Simulation summary

| Crystal | Space group | Case | Theory | Result |
|---|---|---|---|---|
| MoW3Te2Se6 | R3m, No. 160 | temperature: 600, bands: hse06, carriers: electrons, doping: 19 | strained cells' stresses (r2SCAN+rVV10) | longitudinal modulus used as AMSET input 88 GPa |
| trirutile VTa2O6 | - | temperature: 300, grain: 50 | Boltzmann equation in r2SCAN+U | r2SCAN+U BTE mode-averaged phonon linewidth normalized by frequency at 300 K 1.99 %; relative contribution of phonon coherences to the lattice thermal conductivity at 300 K (BTE, r2SCAN+U) 5.23 % |
| Pt2PdNi3O9 | P-3, No. 147 | - | r2SCAN+U | formation enthalpy -0.90 eV/atom |
| RuTeSe | Pmn2_1, No. 31 | (110) facet | r²SCAN | E_vac − E_VBM 4.81 eV |